Simulation summary

crystal  system  theory  remark  out-of-plane IR intensity per cell [km/mol]
otherwise H-saturated Si(110) surface  band of the symmetric Si-H stretch of SiH3 bonded to Ge (2 modes per cell) at the reacting site after the step Si2H6(g) → SiH3* + SiH3* (at two bonded surface atoms (bare Ge and bare Ge)), in-plane cell area of 1.3 nm²  r²SCAN+rVV10  not checked against measurements; this method's intensities are noisy on Si and Ge, and weak ones by twofold or more; the product may have lower forms  43
α-cristobalite SiO2(101) with 4.9 NH2 per nm²  band of the antisymmetric deformation of CH3 bonded to C (mixed with the scissor of CH2 bonded to C and N; antisymmetric deformation of CH3 bonded to N; 7 modes per cell) at the reacting site after the step N-H* + Hf(NEtMe)4 → N-Hf(NEtMe)3* + HNEtMe, 1.6 nm² cell  PBEsol  not checked against measurements; one of several forms of this termination; the product may have lower forms  7.1
β-phase Si3N4 (0001) surface with areal densities of 6.0 NH2/nm² and 6.0 NH/nm²  band of the rock of NH2 bonded to Mo (one mode per cell) at the reacting site after the step N-MoF5* + NH3 → N-MoF4(NH2)* + HF (earlier: MoF6 binds at N-H and loses F as HF; one surface proton had also moved), in-plane cell area of 1.5 nm²  r²SCAN+rVV10  not checked against measurements; the product may have lower forms  14